Task: estimate the ωB97X-D3(BJ) result for gaseous SnCl(OH)2 (name: chlorodihydroxotin).
Answer: Sn-Cl distance 2.346 Å, Sn-O distance (center to ligand) 1.956 Å, smallest Cl-Sn-O angle 108 degrees, largest Cl-Sn-O angle 109 degrees and O-Sn-O angle 102 degrees

Task: estimate the ωB97X-D3(BJ) result for the exchange reaction SnCl4(g) + SiH2I2(g) → SnCl3I(g) + SiH2ClI(g).
Answer: Sn-Cl distance (reacting bond in the first reactant) 2.28 Å, Sn-Cl Mayer bond order (reacting bond in the first reactant) 1.04, Hirshfeld charge on the Sn in the first reactant 0.56 e, Si-I distance (reacting bond in the second reactant) 2.41 Å, Si-I Mayer bond order (reacting bond in the second reactant) 1.18 and Hirshfeld charge on the Si in the second reactant 0.24 e

Task: estimate the ωB97X-D3(BJ) result for gaseous SnCl(OEt) (name: chloro(ethoxo)tin).
Answer: Sn-Cl distance 2.376 Å, Sn-O distance 1.952 Å and Cl-Sn-O angle 98 degrees

Task: estimate the ωB97X-D3(BJ) result for the gas-phase insertion SnCl4 + SiCl2 → Sn(SiCl3)Cl3.
Answer: Sn-Cl distance (reacting bond in the first reactant) 2.28 Å, Sn-Cl Mayer bond order (reacting bond in the first reactant) 1.04 and Hirshfeld charge on the Sn in the first reactant 0.56 e